First-principles data

| compound | symmetry | theory | vib. free energy (50 K) [meV per atom] | vib. free energy (100 K) [meV per atom] | vib. free energy (200 K) [meV per atom] | vib. free energy (298 K) [meV per atom] | vib. free energy (600 K) [meV per atom] | vib. free energy (1000 K) [meV per atom] |
|---|---|---|---|---|---|---|---|---|
| BBiCo₂O₁₀P₂ | P2₁/m | r2SCAN+U | 91 | 90 | 82 | 69 | -4 | -151 |